ScZn2SbS3O3 [#1] was studied in AM05 (remark: doubtful: it includes the strain energy of another functional's geometry), where its mixing energy relative to ScZn2SbO6 and ScZn2SbS6 in the R3 structure equals 49.74 meV/atom.